{"compound": "a free-standing (001) film of 6 cation layers cut from polar orthorhombic (Pca21) HfO2", "system": "polar axis c, 1×2 cell, with 2 × (OH⁻ added on the positive face and H⁺ added on the negative face), doped with 1 Al for Hf and 1 F for O per 52 Å² cell, dopants in the outermost cation layer at the polarization's positive face", "method": "PBEsol on r2SCAN+rVV10 geometries", "remark": "the same calculation in r2SCAN+rVV10 missed its lab check", "segregation energy relative to the film center (negative = favorable) [eV per Al]": -1.189}